DFT results

When K4BiH (space group Cmcm, no. 63) is calculated with r²SCAN+rVV10, the average net Bader charge per K atom is 0.72 e, the average net Bader charge per Bi atom is -2.08 e and the average net Bader charge per H atom is -0.78 e.

We ran r²SCAN+rVV10 on W3Te2Se4 (space group P-6m2) and found that its average net Bader charge per W atom is 1.02 e, its average net Bader charge per Te atom is -0.32 e and its average net Bader charge per Se atom is -0.60 e.